indium gallium zinc oxide in P2/m, no. 10, Li_Zn–F_i center, Ga and Zn ordered in rows, charge +1, spin 3/2, about C1 symmetry, nucleus: O with 2 Ga at 1.83 to 2.05 Å and 1 Zn at 2.21 Å, with the most spin by r2SCAN on HSE06 geometries => ¹⁷O CQ -8.07 MHz, Voronoi spin population of the atom 0.565 electrons